DFT results

When the reaction GeCl2(g) + Cl* → GeCl3* (insertion in a surface bond) at a surface Ge atom on chlorine-terminated Ge(111) surface (1.25 nm² cell) is calculated with rev-vdW-DF2//r2SCAN+rVV10 (remark: not checked against measurements), the energy of adsorption before reaction, with negative values for bound states is -0.27 eV and the reaction energy relative to the separated reactants is 0.02 eV. We ran r2SCAN ΔSCF on the Cu_i-Al_Hf complex in baddeleyite-type hafnium oxide (charge -2, atom: Cu with 3 O at 1.93 to 2.51 Å, 1 Al at 2.56 Å and 3 Hf at 2.56 to 2.75 Å, part of the defect) (remark: such values missed their lab check, which had only other elements) and found that its ΔEB(Cu 2p) relative to Cu_Hf (q = -3) is 1.88 eV, its initial-state component of the Cu 2p XPS chemical shift, referenced to copper substituting for hafnium in the -3 charge state is 2.57 eV and its final-state contribution to the Cu 2p core-level shift relative to Cu on the Hf site in charge state -3 is -0.69 eV. When an O atom (neighbours Ga at 1.94 Å (which has 4 O), Ga at 1.97 Å (5 O), Ga at 2.07 Å (5 O); 2.23 Å from the defect) at an O vacancy holding one H (charge +1; as H on metal; the missing O was bonded to 3 Ga; nearest metals Ga at 1.8 Å, Ga at 1.8 Å, Ga at 2.0 Å, Zn at 2.9 Å and Ga at 3.0 Å) in amorphous Ga-Zn oxide (Ga:Zn = 5:1) is calculated with LAK on r2SCAN geometries (remark: such values missed their lab check; a learned potential made the glass), the C_Q(¹⁷O) is 6.49 MHz and the quadrupolar asymmetry is 0.19. When a Ga atom (in C2H6Ga; bonded to 2 C, and to 4 W of the surface) of the adsorbed product of the step GaMe3 → GaMe2* + Me* on pristine W(110) (coverage 0.88 per nm²) is calculated with RPBE ΔSCF on r2SCAN+rVV10 geometries (remark: not checked against measurements; the product may have lower forms), the work-function-corrected Ga 2p3/2 core-level shift relative to Ga bonded to 3 C in gaseous GaMe3 (adsorbate-free surface Φ added) is -2.22 eV. We ran rev-vdW-DF2 on CH2C(CH2)N on Al-terminated NiAl(100) and found that its shortest C–Al bond length between adsorbate and surface is 2.08 Å, its shortest N–Al bond length between adsorbate and surface is 1.93 Å, its r(C–H) within the adsorbate is 1.10 Å, its internal C-C bond length of the adsorbate is 1.46 Å and its r(C–N) within the adsorbate is 1.34 Å. We ran r2SCAN+rVV10 on the ligand transfer F* + AlH(CH3)2 → H* + AlF(CH3)2, which hands H to a top Zr atom (originally bonded to 5 F and 3 O) on fluorinated m-ZrO2(-111) with 18.0 F/nm² (1.33 nm² cell) (remark: the saddle may be that of another motion; the starting site has a lower form; the surface is metastable, as it has a lower form) and found that its difference in zero-point energy between the transition state and the adsorbed state (TS minus adsorbed) is 0.00 eV and its ΔZPE‡ (separated reactants → TS) is 0.11 eV. We ran r2SCAN+rVV10 on an antiparallel bilayer of GaSe-type AlSe on HfSe2 with its upper layer shifted 5/6 of the cell's long diagonal from AbC CbbC stacking (sites lettered from the bottom, anions in capitals, strained to a common lattice, AbC AccA is at 1/3) (remark: not checked against measurements) and found that its energy relative to AbC AccA stacking is 45.63 meV per unit cell, its interlayer gap Δz between the interfacial atomic planes is 3.597 Å and its Δφ (electrostatic potential in vacuum, above minus below) is 88.2 mV. When the aqueous reaction H2O2 + Sc(OH)2(NHScF2(H2O))(H2O) → ScF2(OOH)(H2O) + Sc(OH)2(NH2)(H2O) (undissociated molecules at 1 mol/L in pure water, no explicit solvent) is calculated with PBE0-D3(BJ)/SMD//B3LYP-D4 (remark: checked against only a few measurements), the Gibbs free energy of reaction at 25 °C is -55.2 kJ/mol.